Computed values

Task: estimate the r2SCAN result for Co2Ni2Ga in R-3m.
Answer: electronic density of states at the Fermi level N(E_F) 0.55 per eV per atom

Q: What does r2SCAN give for YPt2B in P6222?
A: The electronic density of states at the Fermi level N(E_F) is 0.20 per eV per atom.

Task: estimate the r2SCAN result for Sc2Fe2GeSiC in Cm.
Answer: electronic density of states at the Fermi level N(E_F) 0.39 per eV per atom

Task: estimate the r2SCAN result for MnPd6Cu in Fm-3m.
Answer: electronic density of states at the Fermi level N(E_F) 1.00 per eV per atom

Task: estimate the r2SCAN result for SrPtIn2 in Cmcm.
Answer: electronic density of states at the Fermi level N(E_F) 0.41 per eV per atom

Task: estimate the r2SCAN result for Ti3SiC in Pnma.
Answer: electronic density of states at the Fermi level N(E_F) 0.54 per eV per atom

Q: What does r2SCAN give for ScFe6Ga6 in Immm?
A: The electronic density of states at the Fermi level N(E_F) is 0.40 per eV per atom.

Q: What does r2SCAN give for Mg7Ga3 in C2/m?
A: The electronic density of states at the Fermi level N(E_F) is 0.35 per eV per atom.

Task: estimate the r2SCAN result for La4IrAu in P21/m.
Answer: electronic density of states at the Fermi level N(E_F) 1.10 per eV per atom

Q: What does r2SCAN give for CrCo5Pt6 in Immm?
A: The electronic density of states at the Fermi level N(E_F) is 0.68 per eV per atom.

Task: estimate the r2SCAN result for LaGa2 in I41/amd.
Answer: electronic density of states at the Fermi level N(E_F) 0.57 per eV per atom

Task: estimate the r2SCAN result for TlNiPu2S4 in Cmcm.
Answer: electronic density of states at the Fermi level N(E_F) 0.34 per eV per atom

Q: What does r2SCAN give for Li2Pd3Al in P-3m1?
A: The electronic density of states at the Fermi level N(E_F) is 0.16 per eV per atom.

Q: What does r2SCAN give for Sr2PdAg3 in Pmm2?
A: The electronic density of states at the Fermi level N(E_F) is 0.36 per eV per atom.

Task: estimate the r2SCAN result for V3Ni2Rh3 in Immm.
Answer: electronic density of states at the Fermi level N(E_F) 0.76 per eV per atom

Q: What does r2SCAN give for Hf3Cu2In3 in P-62m?
A: The electronic density of states at the Fermi level N(E_F) is 0.59 per eV per atom.